DFT results

Calculations on scandium hafnium nitride (Sc2HfN2) [Immm, orthorhombic] with TM yield a computed band gap of 0.00 eV.

With PBEsol, we obtain for the Zr-Ta-Al compound ZrTaAl [Imma, orthorhombic] a computed band gap of 0.00 eV.